1. AgCuP6Si4 in Cm, monoclinic: HSE (remark: doubtful: it includes the strain energy of another functional's geometry) enthalpy of mixing ΔH_mix from the Imm2 end members CuSi2P3 and AgSi2P3 8.232 meV atom⁻¹